Computed values

compound  symmetry  case  theory  remark  result
isolated Fe⁰–Br⁰ atom pair  -  spin-polarized (unrestricted), lowest state found  scalar-relativistic MP2  less sure, as one determinant describes the pair poorly; unlike r2SCAN's  number of unpaired electrons (nα − nβ) at r = 2 Å 5
alpha-Si3N4  P31c  Ca on Si's site, on the 6c site with 4 N neighbours at a mean 1.74 Å  HSE06  a charge may not be stable  photoluminescence linewidth at 300 K for recombination of a conduction-band electron with the defect in charge state -1 0.73 eV
orthorhombic TaNiB2  Pnma  structure optimized with r2SCAN, axes chosen so that c > a > b  r2SCAN  -  ρ₀λ product along a (constant mean free path approximation) 14.9 ×10⁻¹⁶ Ω m²; resistivity–mean free path product for transport along b, constant-λ approximation 20.9 ×10⁻¹⁶ Ω m²; (ρ₀λ)_c, constant mean free path 52.4 ×10⁻¹⁶ Ω m²; resistivity scaling figure of merit ρλ (constant-λ approximation, from orientation-averaged σ) 22.4 ×10⁻¹⁶ Ω m²
InGaZnO4 with an amorphous structure  -  O atom (bonded to 1 In, 2 Ga and 1 Zn; 3.24 Å from the defect) at interstitial H (charge -1; as a hydroxyl; nearest metals Ga at 2.3 Å, Ga at 2.4 Å, Ga at 2.7 Å, Zn at 2.7 Å and Zn at 2.7 Å)  r2SCAN  not checked against measurements; a learned potential made the glass; the structure isn't a minimum in HSE06; it may ionize in a larger cell; metals trap two of the electrons, and in HSE06 such forms are almost never as stable as charge +1; includes a lasting rearrangement of the glass; without the cell's charged background, about 0.2 eV higher per unit of positive charge; with the core hole its sign may differ  initial-state O 1s core-level binding energy shift relative to the O average in the defect-free film 0.62 eV; ΔEB(O 1s, initial state) with respect to the same site in the defect-free cell 0.14 eV
SiBr3CH3 adsorbate on the Si termination of TiSi(210) (axis convention b < c < a)  -  -  detailed balance with unit sticking on rev-vdW-DF2  this method missed its lab check on binding energies  log10(k_des/s⁻¹) at 200 °C 9.1; log10(k_des/s⁻¹) at 300 °C 10.3; log10(k_des/s⁻¹) at 400 °C 11.2
O-vacancy defect in a-In-Ga-Zn-O of metal composition In:Ga:Zn = 1:1:4 (atomic)  -  156-atom supercell, sample 6, EF at the CBM, referenced to ½O2  DD-PBE0  a learned potential made the glass; not checked against measurements  defect formation energy at the lowest-energy site, q = +2 2.92 eV; defect formation energy at the lowest-energy site, q = 0 2.82 eV
4H-SiC  -  interstitial H atom (H_{i}), 4H, q = +1, n_def = 1×10²⁰ cm⁻³, without phonon-carrier scattering, isotropic average  HSE06 (partly with r2SCAN force constants) + T-matrix and Boltzmann transport  the same calculation in r2SCAN missed its lab check on dopants that give free carriers; the defect's scattering is probably a little low; rough, as an atom is too loosely held to be harmonic  κL (300 K, boundary MFP 20 nm) 28.6 W/m·K; κL (300 K, boundary MFP 100 nm) 70.0 W/m·K; κL (300 K, boundary MFP 1000 nm) 130 W/m·K
aqueous cleavage of the Si-F bond of Si(OSiH3)3-F (a cluster model of fluorinated SiO2) by water  -  extra explicit H2O: 3, medium: pure water, mechanism: associative  LC-ωPBE-D3(BJ)/SMD//B3LYP-D4  this method missed its lab check  Gibbs energy of the fourth transition state relative to the separated reactants (Si-F breaks and 2 H transfers, 25 °C) 64.5 kJ/mol; G_rel of the product complex (25 °C, reference: infinitely separated reactants) 30.5 kJ/mol
cleavage of iodine from surface-bound SiI3N(CH3)2, with SiI2N(CH3)2 and I both staying adsorbed, on TaSi2(10-12) terminated by silicon  -  -  harmonic transition-state theory on RPBE//rev-vdW-DF2  -  log10 of the reactive sticking probability at 300 °C -14.9
HfSiO4  I41/amd  vacancy of O next to interstitial H, charge 0, spin 1/2, about Cs symmetry  PBEsol on HSE06 geometries  this charge is never the stable one  total hydrogen spin population 0.20 electrons; total hafnium spin population 0.50 electrons; total oxygen spin population 0.22 electrons; total silicon spin population 0.08 electrons
AlCl(ads) on Pt(111)  -  lateral cell area: 1.29 nm²  rev-vdW-DF2  -  work function at an adsorbate density of 0.8 nm⁻² 6.04 eV; q_Bader per adsorbate (average, 0.8 nm⁻²) 1.34 e; work function at an adsorbate density of 3.1 nm⁻² 6.15 eV; q_Bader per adsorbate (average, 3.1 nm⁻²) 1.35 e; work function at an adsorbate density of 4.7 nm⁻² 6.18 eV; q_Bader per adsorbate (average, 4.7 nm⁻²) 1.35 e
gaseous Ni(C8H17N4)2 (C8H17N4 has SMILES CN(C)N=CC=N[N-]C(C)(C)C)  -  from the crystal with space group P-1, 2 formula units per primitive cell  rev-vdW-DF2  -  dipole moment μ 4.08 D; Ni-N bond length (avg.) 1.937 angstrom
monoclinic ZrO2  P21/c  native O interstitial (O_{i}), charge -1, spin 1/2, about C1 symmetry, nucleus: Zr with 7 O at 2.06 to 2.29 Å, 3.19 Å from the atom with the most spin  DD-PBE0 on HSE06 geometries  this charge is never the stable one; the sign means little, as η is near 1  quadrupolar coupling constant of ⁹¹Zr -20.9 MHz
amorphous In-Ga-Zn oxide (In:Ga:Zn = 3:1:1)  -  O atom (bonded to 2 In and 1 Ga; 2.37 Å from the defect) at interstitial H (charge -1; as H on metal; nearest metals In at 1.8 Å, Ga at 1.8 Å, In at 3.1 Å, Ga at 3.1 Å and In at 3.4 Å)  LAK on r2SCAN geometries  such values missed their lab check; a learned potential made the glass; usually not the lowest form at this charge  ¹⁷O quadrupole coupling constant (C_Q) 5.17 MHz
bare (110) face of tungsten  -  (cyclopentadienyl)tris(dimethylamido)hafnium adsorbed on a full inhibitor layer of acetic acid (bound by AcOH → C2H3O2* + ½ H2; 7.4 per nm²), less one molecule per cell,, slab cell with a surface area of 1.48 nm²  r2SCAN+rVV10  not checked against measurements  molecular E_ads, negative for exothermic adsorption -0.51 eV
the reaction Ti(N(CH3)2)Cp(NH)* → TiCp(NH)* + N(CH3)2* on N/Ti-terminated TiN(100)  -  -  rev-vdW-DF2  -  Ti-N separation at the saddle point for the dissociating bond 3.09 angstrom; absolute value of the transition-state imaginary frequency, frozen slab 139 1/cm; net adsorbate charge at the transition state from Bader analysis -0.52 e; zero-point vibrational energy correction to the forward reaction barrier -0.06 eV